Calculated properties

compound	space group	theory	remark	result
AlPtW$_{3}$Nb$_{3}$	R3	PET-OMat-S (machine-learned potential)	-	polycrystalline shear modulus in the Voigt-Reuss-Hill approximation 91.16 GPa; Hill Young's modulus E$_{H}$ 239.1 GPa; frequency of the highest optical mode at Γ in the computed cell 307.3 1/cm; energy relative to the composition-weighted average of W$_{6}$PtAl and Nb$_{6}$PtAl in their Pm-3 forms -1.231 meV/atom; VRH Poisson's ratio 0.311; longitudinal wave velocity of the polycrystalline aggregate 5.044 km/s
SnZnCs$_{2}$Te$_{3}$Se	Cm	PET-OMat-S (machine-learned potential)	-	polycrystalline shear modulus in the Voigt-Reuss-Hill approximation 6.77 GPa; Hill Young's modulus E$_{H}$ 17.50 GPa; frequency of the highest optical mode at Γ in the computed cell 210.1 1/cm; energy relative to the composition-weighted average of Cs$_{2}$ZnSnTe$_{4}$ and Cs$_{2}$ZnSnSe$_{4}$ in their I-42m forms 5.362 meV/atom; VRH Poisson's ratio 0.292; longitudinal wave velocity of the polycrystalline aggregate 2.184 km/s
AlB$_{2}$PAs$_{2}$	Imm2	PET-OMAD-S (machine-learned potential)	-	polycrystalline shear modulus in the Voigt-Reuss-Hill approximation 74.94 GPa; Hill Young's modulus E$_{H}$ 183.9 GPa; VRH Poisson's ratio 0.227; longitudinal wave velocity of the polycrystalline aggregate 7.224 km/s; shear sound speed (polycrystalline) 4.292 km/s; Θ$_{D}$ (elastic) 566.2 K
GaMg$_{2}$Ca$_{3}$	Cmmm	PET-OMat-S (machine-learned potential)	-	polycrystalline shear modulus in the Voigt-Reuss-Hill approximation 16.27 GPa; Hill Young's modulus E$_{H}$ 40.84 GPa; VRH Poisson's ratio 0.255; longitudinal wave velocity of the polycrystalline aggregate 4.639 km/s; shear sound speed (polycrystalline) 2.660 km/s; Θ$_{D}$ (elastic) 287.3 K
Sn$_{3}$CdTe$_{4}$	P4/mmm	MACE-MPA-0 (machine-learned potential)	-	polycrystalline shear modulus in the Voigt-Reuss-Hill approximation 19.51 GPa; Hill Young's modulus E$_{H}$ 50.03 GPa; elastic stiffness coefficient c$_{11}$ 62.27 GPa; elastic stiffness coefficient c$_{12}$ 35.86 GPa; elastic stiffness coefficient c$_{13}$ 16.63 GPa; elastic stiffness coefficient c$_{33}$ 82.11 GPa
NbTaAl$_{2}$O$_{8}$	Cm	PBEsol	-	polycrystalline shear modulus in the Voigt-Reuss-Hill approximation 79.94 GPa; Hill Young's modulus E$_{H}$ 210.3 GPa; VRH Poisson's ratio 0.315
TaCu$_{2}$LiSe$_{3}$S	Cm	PBEsol	-	polycrystalline shear modulus in the Voigt-Reuss-Hill approximation 12.94 GPa; Hill Young's modulus E$_{H}$ 32.75 GPa; frequency of the highest optical mode at Γ in the computed cell 417.0 1/cm; energy relative to the composition-weighted average of LiCu$_{2}$TaSe$_{4}$ and LiCu$_{2}$TaS$_{4}$ in their P-42m forms -2.521 meV/atom; VRH Poisson's ratio 0.266; longitudinal wave velocity of the polycrystalline aggregate 2.815 km/s
Sc2ZrNiCu2Ga3	Amm2	PBEsol	doubtful	polycrystalline shear modulus in the Voigt-Reuss-Hill approximation 54.56 GPa; Hill Young's modulus E$_{H}$ 142.6 GPa; VRH Poisson's ratio 0.307; longitudinal wave velocity of the polycrystalline aggregate 5.352 km/s; shear sound speed (polycrystalline) 2.826 km/s; Θ$_{D}$ (elastic) 376.8 K
Mo$_{4}$N$_{3}$	Imm2	PET-MAD-S 1.6 (machine-learned potential)	-	polycrystalline shear modulus in the Voigt-Reuss-Hill approximation 135.2 GPa; Hill Young's modulus E$_{H}$ 350.5 GPa; VRH Poisson's ratio 0.297
rock-salt SrS	Fm-3m	HSE06	-	polycrystalline shear modulus in the Voigt-Reuss-Hill approximation 34.39 GPa; Hill Young's modulus E$_{H}$ 84.40 GPa; elastic stiffness coefficient c$_{11}$ 114.9 GPa; elastic stiffness coefficient c$_{12}$ 19.81 GPa; elastic stiffness coefficient c$_{44}$ 27.62 GPa; VRH Poisson's ratio 0.227
HgZn$_{2}$CdSTe$_{3}$	Amm2	Stillinger-Weber (force field)	-	polycrystalline shear modulus in the Voigt-Reuss-Hill approximation 21.76 GPa; Hill Young's modulus E$_{H}$ 57.89 GPa; frequency of the highest optical mode at Γ in the computed cell 399.2 1/cm; energy relative to the composition-weighted average of CdHg$_{3}$STe$_{3}$ and CdZn$_{3}$STe$_{3}$ in their Amm2 forms 8.205 meV/atom; VRH Poisson's ratio 0.330; longitudinal wave velocity of the polycrystalline aggregate 3.707 km/s
Ga$_{2}$Pt$_{2}$Ca	I4/mmm	PET-OMat-S (machine-learned potential)	-	polycrystalline shear modulus in the Voigt-Reuss-Hill approximation 18.14 GPa; Hill Young's modulus E$_{H}$ 51.11 GPa; elastic stiffness coefficient c$_{11}$ 101.4 GPa; elastic stiffness coefficient c$_{12}$ 77.79 GPa; elastic stiffness coefficient c$_{13}$ 94.03 GPa; elastic stiffness coefficient c$_{33}$ 140.0 GPa
Sr4In2Au6Sn3Ge5	Fmm2	PET-OMAD-S (machine-learned potential)	-	polycrystalline shear modulus in the Voigt-Reuss-Hill approximation 19.68 GPa; Hill Young's modulus E$_{H}$ 53.88 GPa; frequency of the highest optical mode at Γ in the computed cell 221.8 1/cm; energy relative to the composition-weighted average of Sr$_{2}$InAu$_{3}$Sn$_{4}$ and Sr$_{2}$InAu$_{3}$Ge$_{4}$ in their P-4m2 forms 4.065 meV/atom; VRH Poisson's ratio 0.369; longitudinal wave velocity of the polycrystalline aggregate 3.246 km/s
CuNiAl12	R-3	PET-OMat-S (machine-learned potential)	-	polycrystalline shear modulus in the Voigt-Reuss-Hill approximation 27.67 GPa; Hill Young's modulus E$_{H}$ 75.35 GPa; elastic stiffness coefficient c$_{11}$ 123.6 GPa; elastic stiffness coefficient c$_{12}$ 74.75 GPa; elastic stiffness coefficient c$_{13}$ 73.40 GPa; elastic stiffness coefficient c$_{33}$ 125.4 GPa
Pd$_{3}$NiRh$_{8}$Ti$_{4}$	I4/mmm	PET-OMat-S (machine-learned potential)	-	polycrystalline shear modulus in the Voigt-Reuss-Hill approximation 108.2 GPa; Hill Young's modulus E$_{H}$ 276.9 GPa; frequency of the highest optical mode at Γ in the computed cell 243.8 1/cm; energy relative to the composition-weighted average of TiRh$_{2}$Ni and TiRh$_{2}$Pd in their P4/mmm forms 3.305 meV/atom; VRH Poisson's ratio 0.280; longitudinal wave velocity of the polycrystalline aggregate 5.904 km/s
AgScSe$_{2}$	P-3m1	r²SCAN	-	polycrystalline shear modulus in the Voigt-Reuss-Hill approximation 21.66 GPa; Hill Young's modulus E$_{H}$ 58.82 GPa; elastic stiffness coefficient c$_{11}$ 112.8 GPa; elastic stiffness coefficient c$_{12}$ 49.24 GPa; elastic stiffness coefficient c$_{13}$ 46.77 GPa; elastic stiffness coefficient c$_{33}$ 108.4 GPa
Cr$_{2}$V$_{5}$Ta	I4/mmm	MACE-MPA-0 (machine-learned potential)	-	polycrystalline shear modulus in the Voigt-Reuss-Hill approximation 52.46 GPa; Hill Young's modulus E$_{H}$ 145.4 GPa; frequency of the highest optical mode at Γ in the computed cell 283.6 1/cm; energy relative to the composition-weighted average of V$_{3}$Cr and Ta$_{3}$Cr in their P4/mmm forms 37.51 meV/atom; VRH Poisson's ratio 0.386
InAlGaPdIr$_{2}$Ta$_{3}$	Pm	PET-OMAD-S (machine-learned potential)	-	polycrystalline shear modulus in the Voigt-Reuss-Hill approximation 86.24 GPa; Hill Young's modulus E$_{H}$ 227.0 GPa; frequency of the highest optical mode at Γ in the computed cell 331.4 1/cm; energy relative to the composition-weighted average of Ta$_{3}$Ir$_{2}$PdGaAl$_{2}$ and Ta$_{3}$Ir$_{2}$PdGaIn$_{2}$ in their Amm2 forms 3.272 meV/atom; VRH Poisson's ratio 0.316; longitudinal wave velocity of the polycrystalline aggregate 4.710 km/s
NiCrN$_{2}$	I-42d	SevenNet-l3i5 (machine-learned potential)	-	polycrystalline shear modulus in the Voigt-Reuss-Hill approximation 27.22 GPa; Hill Young's modulus E$_{H}$ 76.51 GPa; elastic stiffness coefficient c$_{11}$ 176.4 GPa; elastic stiffness coefficient c$_{12}$ 110.8 GPa; elastic stiffness coefficient c$_{13}$ 113.6 GPa; elastic stiffness coefficient c$_{33}$ 180.6 GPa
Bi$_{2}$BaO$_{6}$	P-31m	MACE-MPA-0 (machine-learned potential)	-	polycrystalline shear modulus in the Voigt-Reuss-Hill approximation 24.66 GPa; Hill Young's modulus E$_{H}$ 65.24 GPa; elastic stiffness coefficient c$_{11}$ 130.9 GPa; elastic stiffness coefficient c$_{12}$ 73.57 GPa; elastic stiffness coefficient c$_{13}$ 32.21 GPa; elastic stiffness coefficient c$_{33}$ 67.26 GPa
NiPt$_{2}$Co	Pmm2	PET-OMat-S (machine-learned potential)	-	polycrystalline shear modulus in the Voigt-Reuss-Hill approximation 78.04 GPa; Hill Young's modulus E$_{H}$ 207.0 GPa; VRH Poisson's ratio 0.327; longitudinal wave velocity of the polycrystalline aggregate 4.398 km/s; shear sound speed (polycrystalline) 2.232 km/s; Θ$_{D}$ (elastic) 313.1 K
In$_{2}$Ga$_{2}$P$_{3}$As	Cmm2	HSE06	-	polycrystalline shear modulus in the Voigt-Reuss-Hill approximation 42.55 GPa; VRH Poisson's ratio 0.273; Vickers hardness predicted by an empirical model 6.425 GPa; longitudinal wave velocity of the polycrystalline aggregate 5.354 km/s; shear sound speed (polycrystalline) 2.993 km/s; Θ$_{D}$ (elastic) 346.5 K
Ba4PtP	C2/c	PET-OMAD-S (machine-learned potential)	-	polycrystalline shear modulus in the Voigt-Reuss-Hill approximation 8.31 GPa; Hill Young's modulus E$_{H}$ 21.70 GPa; VRH Poisson's ratio 0.306; longitudinal wave velocity of the polycrystalline aggregate 2.466 km/s; shear sound speed (polycrystalline) 1.304 km/s; Θ$_{D}$ (elastic) 123.0 K
indium niobate	P2/c	SevenNet-0 (machine-learned potential)	-	polycrystalline shear modulus in the Voigt-Reuss-Hill approximation 51.55 GPa; Hill Young's modulus E$_{H}$ 139.0 GPa; VRH Poisson's ratio 0.349; longitudinal wave velocity of the polycrystalline aggregate 6.105 km/s; shear sound speed (polycrystalline) 2.943 km/s; Θ$_{D}$ (elastic) 422.9 K